Compound, Symmetry, Case, Method, Result
hexagonal Ba2Au2SnAs(11-20), "P-6m2, no. 187", 9.2 Å thick, DFT (r2SCAN), work function 3.37 eV
tetragonal BeZnS2(110), "I-42d, no. 122", 3.6 Å thick, MS0, electron affinity 2.48 eV
tetragonal Cs3PdH5, "P4/mbm, no. 127", "He_i^0 defect, 36 atoms/cell", DFT (PBEsol), computed widest gap near the Fermi level 1.965 eV; computed gap between filled and empty levels 1.965 eV
cubic SrTl(110), "Pm-3m, no. 221", 8.5 Å thick, r2SCAN+D3(BJ), surface energy 0.70 J/m²
tetragonal TaRuO4(110), "I41md, no. 109", 4.8 Å thick, DFT (PBEsol), net magnetic moment 0.12 μB per atom
monoclinic Hg3SeTe2, "Cm, no. 8", -, DFT (PBEsol), volume 32.7 Å³ per atom
orthorhombic LiScTi2O6, "Pmc21, no. 26", -, r2SCAN+rVV10, computed widest gap near the Fermi level 3.676 eV; computed gap between filled and empty levels 3.676 eV
monoclinic ordered GaP0.6As0.4, "Cm, no. 8", -, MACE-MPA-0 (machine-learned potential), formation energy -0.40 eV per atom